[r2SCAN+U] Mn9Zn3O16 (No. 115), evaluated at temperature T = 600 K: phonon thermal conductivity along the a axis = 8.8 W/(m K), κ_lat (b axis) = 8.8 W/(m K), phonon thermal conductivity parallel to c = 4.7 W/(m K)
[DFT-r2SCAN] Cu2SiSeS2 (No. 44), evaluated at temperature T = 600 K: κph = 2.2 W/(m K), lattice thermal conductivity κl in the absence of isotopic disorder = 2.2 W/(m K), phonon thermal conductivity for a grain size of 100 nm = 1.4 W/(m K), thermal diffusivity α (lattice only) = 1.0 mm²/s, CV/V = 2.17 MJ/(m³ K), heat-capacity-weighted anharmonic linewidth-to-frequency ratio in percent = 7.4
[DFT-r2SCAN] luzonite AlGa3As4 (No. 215), evaluated at temperature T = 300 K: κph = 36 W/(m K), lattice thermal conductivity κl in the absence of isotopic disorder = 36 W/(m K), phonon thermal conductivity for a grain size of 100 nm = 13 W/(m K), thermal diffusivity α (lattice only) = 21 mm²/s, CV/V = 1.67 MJ/(m³ K), heat-capacity-weighted anharmonic linewidth-to-frequency ratio in percent = 0.36
[r2SCAN+rVV10] CrTeSe4 (No. 12), evaluated at temperature T = 300 K: κph = 8.6 W/(m K), lattice thermal conductivity κl in the absence of isotopic disorder = 8.8 W/(m K), phonon thermal conductivity for a grain size of 100 nm = 5.3 W/(m K), thermal diffusivity α (lattice only) = 5.3 mm²/s, CV/V = 1.63 MJ/(m³ K), heat-capacity-weighted anharmonic linewidth-to-frequency ratio in percent = 0.99